Rb₂AuH₅ (space group I4mm, #107), biaxially strained by +1.2% in the (001) plane by WC (remark: without LO-TO splitting) -> highest Γ-point phonon frequency 2042 1/cm